Computed values

r2SCAN meta-GGA run on Al1 In1 Mn2 Zr2 [No. 63] finished: E_form = -0.36 eV/atom
r2SCAN meta-GGA run on Fe1 Hf1 Rh2 [No. 225] finished: calculated density = 12.03 g/cm^3, formation energy ΔEcp relative to the most competing phases = 127 meV per atom, cohesive energy per atom = 6.03 eV/atom, density of states at the Fermi level = 1.03 per eV per atom
r2SCAN meta-GGA run on HfMnIr2 [Fm-3m] finished: cell volume per atom = 15.9 Å³ per atom
r2SCAN meta-GGA run on Al1 H2 Li1 [No. 15] finished: theoretical lowest direct bandgap = 1.30 eV
r2SCAN+rVV10 run on Bi2MgTe4 [R-3m] finished: cell volume per atom = 33.0 Å³ per atom
a constant relaxation time in r2SCAN with spin-orbit coupling run on Cl6 I3 Sb1 [No. 12], temperature: 300, doping: 20 finished: n-type Seebeck coefficient S (CRTA, n = 10²⁰ cm⁻³, T = 300 K) = -230 uV/K, Seebeck coefficient at 300 K and a hole concentration of 10²⁰ cm⁻³ in the constant relaxation time approximation = 275 uV/K
r2SCAN meta-GGA run on Mn1 O8 Tc2 [No. 15] finished: net magnetization = 0.00 μB/atom
DFT (PBE) run on Mg7 Nd1 [No. 123] (remark: 4f moments left out) finished: net magnetization = 0.00 μB/atom